Formula, Symmetry, expt., Functional, Result
Ra3Y2O5Se, P4/mmm, -, r2SCAN meta-GGA, density 7.18 g/cm³; energy above competing phases -4 meV/atom; cohesive energy 5.78 eV/atom
Sc3BTe, Pm-3m, -, r²SCAN+rVV10, density 4.59 g/cm³; energy above competing phases 183 meV/atom; cohesive energy 4.95 eV/atom; states at Fermi level 0.64 per eV per atom
SrTaN2, R-3m, -, r2SCAN meta-GGA, density 9.35 g/cm³; cohesive energy 6.05 eV/atom; states at Fermi level 0.337 per eV per atom
Pd2B, Pnnm, "density 9.93 g/cm³ (orthorhombic, theoretical density from lattice)", GGA-PBE, density 9.59 g/cm³; energy above competing phases -32 meV/atom; cohesive energy 4.83 eV/atom; states at Fermi level 0.29 per eV per atom
TiSeS, P3m1, -, rev-vdW-DF2, density 4.25 g/cm³; energy above competing phases 8 meV/atom; states at Fermi level 0.27 per eV per atom
RbKNb2N4, Pbca, -, r2SCAN meta-GGA, density 4.08 g/cm³; energy above competing phases -2 meV/atom; cohesive energy 5.21 eV/atom
Ca6AlSbO2, P4/mmm, -, r2SCAN meta-GGA, density 3.15 g/cm³; energy above competing phases -13 meV/atom; cohesive energy 4.13 eV/atom; states at Fermi level 0.03 per eV per atom
CsY4In5, P4/mmm, -, GGA-PBE, density 5.88 g/cm³; energy above competing phases 61 meV/atom; cohesive energy 3.30 eV/atom; states at Fermi level 0.54 per eV per atom
cubic rhenium(VI) oxide, -, density 7.4 g/cm³, r2SCAN meta-GGA, density 7.40 g/cm³; cohesive energy 5.78 eV/atom; states at Fermi level 0.21 per eV per atom
Cs3BiCl6 (cesium hexachlorobismuthate(III)), P2_1/c, Cs3BiCl6 (C2/c): density 3.64 g/cm³ (298 K), r²SCAN+rVV10, density 3.60 g/cm³; energy above competing phases 34 meV/atom; cohesive energy 3.22 eV/atom
Th3Ir3Sn2Ge, Amm2, -, GGA-PBEsol, density 13.63 g/cm³; states at Fermi level 0.21 per eV per atom
Re47Sn, P-62m, -, r2SCAN meta-GGA, density 20.74 g/cm³; energy above competing phases 29 meV/atom; states at Fermi level 0.78 per eV per atom
Pt2SnSb, P-6m2, -, GGA-PBEsol, density 12.92 g/cm³; states at Fermi level 0.36 per eV per atom
CsTl4Cl5, P4/m, -, r²SCAN+rVV10, density 6.53 g/cm³; energy above competing phases 8 meV/atom; cohesive energy 3.11 eV/atom
brannerite-type MgV2O6, C2/m, -, r2SCAN meta-GGA, density 3.65 g/cm³; cohesive energy 5.78 eV/atom
Ti2GaN, P63/mmc, "density 5.75 g/cm³ (hexagonal, from lattice parameters)", r2SCAN meta-GGA, density 5.78 g/cm³; energy above competing phases -42 meV/atom; cohesive energy 5.57 eV/atom; states at Fermi level 0.41 per eV per atom
antiperovskite Li3OI, -, -, r2SCAN meta-GGA, density 3.85 g/cm³; energy above competing phases 120 meV/atom; cohesive energy 3.39 eV/atom
Ti2CuCd, P4mm, -, r2SCAN meta-GGA, density 6.86 g/cm³; energy above competing phases 18 meV/atom; cohesive energy 3.66 eV/atom; states at Fermi level 0.34 per eV per atom
SrAl2S4 (strontium thioaluminate), Cccm, -, r2SCAN meta-GGA, density 2.70 g/cm³; energy above competing phases 9 meV/atom; cohesive energy 4.66 eV/atom
Pd3Pb, Pm-3m, density 13.32 g/cm³ (synthetic), r2SCAN meta-GGA, density 12.95 g/cm³; energy above competing phases -64 meV/atom; cohesive energy 4.10 eV/atom; states at Fermi level 0.17 per eV per atom
ZrW, Pm-3m, -, r²SCAN+rVV10, density 12.31 g/cm³; cohesive energy 6.87 eV/atom; states at Fermi level 1.54 per eV per atom
HfSeS, F-43m, -, r²SCAN+rVV10, density 6.65 g/cm³; energy above competing phases 14 meV/atom; cohesive energy 5.82 eV/atom
Ca3O2(CN2), P-3m1, -, r2SCAN meta-GGA, density 2.88 g/cm³; energy above competing phases 26 meV/atom; cohesive energy 5.74 eV/atom
Ba3TiO5, I4/mcm, -, r2SCAN meta-GGA, density 5.64 g/cm³; energy above competing phases -7 meV/atom; cohesive energy 5.95 eV/atom
CrO3 (chromic anhydride), Ama2, "density 2.82 g/cm³ (orthorhombic, X-ray), cohesive energy 1733.6 kJ/mol, or 4.4919 eV per atom (standard enthalpy of atomisation at 298 K)", r2SCAN meta-GGA, density 2.82 g/cm³; cohesive energy 4.64 eV/atom
Sr3In2O5Br2, I4/mmm, -, r²SCAN+rVV10, density 5.58 g/cm³; energy above competing phases 49 meV/atom; cohesive energy 4.79 eV/atom
TaMoO2(PO4)2, P4/n, -, r2SCAN meta-GGA, density 5.07 g/cm³; energy above competing phases 23 meV/atom; cohesive energy 5.99 eV/atom
Rb2PdI4, P4/mmm, -, r²SCAN+rVV10, density 4.24 g/cm³; energy above competing phases 20 meV/atom; cohesive energy 2.78 eV/atom
Ca3In2O6, C2/m, -, r2SCAN meta-GGA, density 4.80 g/cm³; energy above competing phases 57 meV/atom; cohesive energy 5.11 eV/atom
perovskite potassium trifluoromagnesate, -, "density 3.151 g/cm³ (perovskite, single crystal, 298 K, bulk density)", r2SCAN meta-GGA, density 3.19 g/cm³; energy above competing phases -24 meV/atom; cohesive energy 4.61 eV/atom
MgPt2Si, P63/mmc, -, r2SCAN meta-GGA, density 11.57 g/cm³; energy above competing phases 45 meV/atom; cohesive energy 5.23 eV/atom; states at Fermi level 0.33 per eV per atom
K2SnWO6, Fm-3m, -, r2SCAN meta-GGA, density 6.27 g/cm³; cohesive energy 5.15 eV/atom